{"formula": "underdense amorphous InGaZnO₄ of density 5.53 g/cm³", "case": "Zn atom (bonded to 4 O; 3.26 Å from the defect) at an O vacancy (charge 0; the missing O was bonded to 2 In and 1 Ga; nearest metals Ga at 1.8 Å, In at 1.8 Å, In at 2.7 Å, Ga at 2.9 Å and Zn at 3.3 Å)", "xc": "LAK on r2SCAN geometries", "remark": "such values missed their lab check; a learned potential made the glass", "⁶⁷Zn NQCC (C_Q) [MHz]": 22.0}
{"formula": "decomposition of adsorbed Ni(CO)₃ to adsorbed Ni(CO)₂ and adsorbed CO on Al/Ni-terminated NiAl(110)", "xc": "r2SCAN+rVV10//rev-vdW-DF2", "remark": "this method puts whole depositions too far uphill", "ΔE of reaction with adsorbates at infinite separation [eV]": 0.02}
{"formula": "the reaction Ti(NH)I3* + H* → Ti(NH)I2* + HI* on N/Ti-terminated TiN(100)", "xc": "harmonic transition-state theory on optB88-vdW//rev-vdW-DF2", "remark": "the same calculation in rev-vdW-DF2 missed its lab check on barriers; only an estimate, as no saddle converged", "common logarithm of the rate constant of the forward reaction in s⁻¹ per site, at 200 °C and unit coverages": -4.3, "common logarithm of the rate constant of the forward reaction in s⁻¹ per site, at 300 °C and unit coverages": -1.3, "common logarithm of the rate constant of the forward reaction in s⁻¹ per site, at 400 °C and unit coverages": 0.9, "common logarithm of the rate constant of the back reaction in s⁻¹ per site, at 300 °C and unit coverages": 12.2}
{"formula": "unsupported (001) nanosheet comprising 6 cationic layers of orthorhombic Pca21-Hf₀.₅Zr₀.₅O₂", "case": "polar direction c, Hf/Zr/Hf/Zr plane sequence, 1×2 slab cell, O²⁻ addition (positive face) and removal (negative face), 1 of each per 53 Å² cell", "xc": "one-shot HSE06 on r2SCAN+rVV10 orbitals and geometries", "remark": "not checked against measurements; it may have no barrier to the lower form; rough, as the bare film leaves this phase; only metastable", "ΔE per added surface charge pair vs. the bare slab (ΔE < 0 is favorable) [eV]": 2.428}
{"formula": "bare Co(0001)", "case": "ordered monolayer of the phosphonic acid C4H11O3P (R-PO(OH)2 → RPO3H* + ½ H2, R = butyl), 3.81 molecules per nm², 1 per cell", "xc": "r2SCAN+rVV10 on rev-vdW-DF2 geometries", "remark": "not checked against measurements", "ΔE_rxn per molecule (vs uncoated surface + gas, negative if favourable) [eV]": -2.13, "Φ_bare [eV]": 5.11}
{"formula": "RbTe₆", "sg": "#15", "case": "r2SCAN-relaxed structure, b < a < c", "xc": "PBEsol + Boltzmann transport with a constant mean free path", "remark": "not checked against measurements; without dispersion, so weakly bound layers or chains may lie too far apart", "relative resistivity change in a transverse magnetic field (orbital effect, averaged over three axes, B times mean free path of 100 T nm) [%]": 2.6, "relative resistivity change in a transverse magnetic field (orbital effect, averaged over three axes, B times mean free path of 1000 T nm) [%]": 130, "orbital magnetoresistance with field parallel to current (average of three axes, B times mean free path = 100 T nm) [%]": 1.4, "orbital magnetoresistance with field parallel to current (average of three axes, B times mean free path = 1000 T nm) [%]": 53}
{"formula": "gaseous Ta(NtBu)(NEtMe)2⁺", "case": "singlet, rearranged, cation of: (tert-butylimido)bis(ethylmethylamido)tantalum", "xc": "ωB97X-D3(BJ)", "shortest tantalum–nitrogen distance [Å]": 1.749}
{"formula": "ClF₃ on substrate-free graphene", "case": "molecular adsorption, coverage 0.77 nm⁻²", "xc": "RPBE-D3//r2SCAN+rVV10", "remark": "not checked against measurements", "adsorption energy, defined as E(adsorbate/surface) − E(surface) − E(free adsorbate) [eV]": -0.35}
{"formula": "the gas-phase dissociation BF2(NH3)⁺ → BF(NH3)⁺ + F", "xc": "ωB97M-V//ωB97X-D3(BJ)", "remark": "not checked against measurements; a structure keeps a stray imaginary mode", "energy change on dissociation at 0 K [eV]": 7.40}
{"formula": "Ge–Si bond-breaking reaction of the SiGe model cluster GeH₂(SiH₃)-SiH₃ with HF and HCl in water", "case": "direct reaction with 1 M pre-associated etchant without forming an adduct, 3 extra explicit solvent waters", "xc": "LC-ωPBE-D3(BJ)/SMD//B3LYP-D4", "remark": "this method missed its lab check; ωB97M-V's barriers for Ge and SiGe are far above those from measured etch rates", "Gibbs free energy barrier at 25 °C (largest rise from the reactants or any preceding minimum) [kJ/mol]": 178.8, "log10 of the Eyring rate constant per bond (s⁻¹) at 25 °C and 1 M preassociated etchant": -18.5}
{"formula": "alpha-cristobalite SiO₂ (101) surface, single silanol coverage 4.9 /nm²", "case": "reaction O-Hf(NEtMe)3* + tBuOH → O-Hf(NEtMe)2(OtBu)* + HNEtMe (co-reactant's ligand exchange; following O-H* + Hf(NEtMe)4 → O-Hf(NEtMe)3* + HNEtMe; the grafted Hf is bonded to one O and one OH of the surface), surface supercell of 1.63 nm²", "xc": "r2SCAN+rVV10", "d(Hf-O) of the new bond, product [Å]": 1.90}
{"formula": "cubic Y₂O₃", "sg": "#206", "case": "Ge_{Y} defect, Wyckoff 8a site with 6 O neighbours, mean distance 2.28 Å, chemical potentials set to the elemental phases", "xc": "r2SCAN with HSE06 band edges", "remark": "not checked against measurements", "midgap formation energy [eV]": 6.44, "preferred defect charge q with the electron chemical potential at mid-gap [e]": 1}
{"formula": "W5/Al(111)", "case": "unreacted with the surface", "xc": "PBEsol", "remark": "the same calculation in r2SCAN+rVV10 missed its lab check; rests on an intact structure that is metastable against reacting with the surface", "energy of the heaped or upright form less the flat-lying form [eV]": 0.08}
{"formula": "reaction Ag(C₂H₄)(g) → Ag(g) + C₂H₄(g)", "xc": "r2SCAN-D4//ωB97X-D3(BJ)", "remark": "not checked against measurements", "ΔE_diss(0 K) [eV]": 0.18}
{"formula": "the reaction CNH* → CN* + H* on Ni(111)", "xc": "harmonic transition-state theory on RPBE//rev-vdW-DF2", "log₁₀ of the forward rate constant kf (s⁻¹) at 200 °C": 1.7, "log₁₀ of the forward rate constant kf (s⁻¹) at 300 °C": 3.6, "log₁₀ of the forward rate constant kf (s⁻¹) at 400 °C": 5.0, "common logarithm of the rate constant of the back reaction in s⁻¹ per site, at 300 °C and unit coverages": 6.3}
{"formula": "the gas-phase dissociative electron attachment e⁻ + WCl2(NH2) → WCl(NH2) + Cl⁻", "xc": "B2GP-PLYP-D3(BJ)//ωB97X-D3(BJ)", "remark": "not checked against measurements; a ground state's spin is unsure", "minimum energy thermochemically required for the reaction at 0 K [eV]": 1.16}
{"formula": "Al at the coincidence interface of Ru(0001) with Al-terminated α-Al2O3(0001)", "case": "one solute atom per 0.76 nm², matched at 3:1 surface cells, rotated by 30°, Al2O3 strained by -1.6% and -1.6%", "xc": "r²SCAN", "remark": "not checked against measurements; an idealized interface, with no sites tried inside the Al2O3; the cell's two interfaces act on each other across the thin layer", "free-surface segregation energy of a solute from a substitutional site in bulk Ru to the Ru fracture surface (negative if bound) [eV]": -1.08}
{"formula": "aluminum–yttrium co-doped tetragonal ZrO₂ (P42/nmc), on 6.25% and 6.25% of cation sites respectively, with 3.12% of O sites vacant as compensation", "case": "zero stress, one Zr₂₈Al₂Y₂O₆₂ special quasirandom structure (SQS)", "xc": "r2SCAN+rVV10", "cell volume normalised by the number of cation sites [Å^3]": 33.31}
{"formula": "gas-phase reaction MoO2Cl2 → MoO2Cl + Cl", "xc": "ωB97M(2)//PBE0-D3(BJ)", "298 K enthalpy of reaction [kJ/mol]": 413.4}
{"formula": "perovskite SrTiO3 with 1 Ca for Ti and 1 O vacancy in 8 formula units", "case": "lowest arrangement found, stress-free, space group P1, pseudocubic axes a ≤ b ≤ c", "xc": "PBEsol", "remark": "not checked against measurements", "cell parameter a [Å]": 3.910, "lattice parameter b [Å]": 3.938, "lattice constant c [Å]": 3.951, "formula unit volume Vfu [Å^3]": 60.83, "average M–X–M angle between connected octahedra [deg]": 166.6, "maximum absolute deviation of the lattice angles α, β, γ from 90° [deg]": 0.4}
{"formula": "Si(100)-(2×1) passivated with one F per dimer atom (two per dimer)", "case": "etch step F2(g) → F (on a further Ge and a further Si) + F (on a further Si), with the surface's Ge-Si parted (the first reaction of F2 near the Si-Ge back bond of (*Ge)SiF3; once the site has reacted with 2 F2; Ge in place of three of the site's Si neighbours), cell area 1.18 nm²", "xc": "transition-state theory on r2SCAN+rVV10", "remark": "this method missed its lab check on barriers; a lower path may exist; another bond may react more easily; the saddle may be that of another motion", "log10 of the rate of passing over the activation barrier in s⁻¹ per available site, gas reactant at 1 Torr, 25 °C": 3.0, "log10 of the rate of passing over the activation barrier in s⁻¹ per available site, gas reactant at 1 Torr, 250 °C": 3.0, "log10 of the rate of passing over the activation barrier in s⁻¹ per available site, gas reactant at 1 Torr, 600 °C": 3.2, "lg(k/s⁻¹) at 25 °C, reactant already adsorbed": 10.0, "lg(k/s⁻¹) at 250 °C, reactant already adsorbed": 10.8}
{"formula": "uncovered Ru(0001) surface", "case": "reaction Pt(MeCp)Me3 → Pt(MeCp)Me2* + Me* (dissociative adsorption), surface supercell of 1.01 nm²", "xc": "rev-vdW-DF2//r2SCAN+rVV10", "remark": "r2SCAN+rVV10 missed its lab check on barriers; a barrierless path may exist; a lower path may exist; the path was followed in a higher electronic state", "activation barrier relative to the adsorbed state [eV]": 0.33, "relative energy of the transition state (zero = separated reactants) [eV]": -0.57, "reverse activation barrier Ea(rev) [eV]": 0.25, "overall energy barrier (largest rise from any state to a later one) [eV]": 0.33}
{"formula": "reaction Al(CH3CH(CH2)CH3)3Br* + TiBr3* → Al(CH3CH(CH2)CH3)2Br* + Ti(CH3CH(CH2)CH3)Br3* on Al-terminated γ-TiAl(110)", "xc": "optB88-vdW//rev-vdW-DF2", "remark": "this method puts whole depositions too far uphill", "ΔE of reaction with adsorbates at infinite separation [eV]": -0.37}
{"formula": "the product complex of the gas-phase ligand exchange SiCl4 + AlI3 → SiCl3I + AlClI2", "case": "singlet", "xc": "r2SCAN-D4//ωB97X-D3(BJ)", "remark": "not checked against measurements", "enthalpy at 298 K with respect to the infinitely separated reactants [kJ/mol]": -15.5}